DFT results

Al1 Bi2 Fe1 O6 [C2/m] / DFT (PBEsol) / enthalpy of formation: -1.7 eV per atom
Y3InC [Pm-3m] / revPBE / enthalpy of formation: -0.6 eV per atom
Al2 C1 N1 Zr4 [P-3m1] / rev-vdW-DF2 (remark: doubtful: it includes the strain energy of another functional's geometry) / enthalpy of formation: -1.0 eV per atom
GaBNP [P3m1] / rev-vdW-DF2 / enthalpy of formation: -0.4 eV per atom
Al2 Sb3 Sc1 [P-6m2] / MACE-MPA-0 (machine-learned potential) / enthalpy of formation: -0.2 eV per atom
ordered Ta0.5Nb0.5C [R-3m] / DFT (r2SCAN) (remark: doubtful: it includes the strain energy of another functional's geometry) / enthalpy of formation: -0.7 eV per atom
Cu4 Li1 Y1 [F-43m] / MACE-MPA-0 (machine-learned potential) / enthalpy of formation: -0.2 eV per atom
In1 N3 Sc2 [P-3m1] / DFT (LDA) / enthalpy of formation: -1.5 eV per atom